Simulation summary

crystal & symmetry & method & calculated band gap [eV] \\
\hline
BiScO$_4$ & P2/c, No. 13 & DD-r2SCANH+SOC & 3.10 \\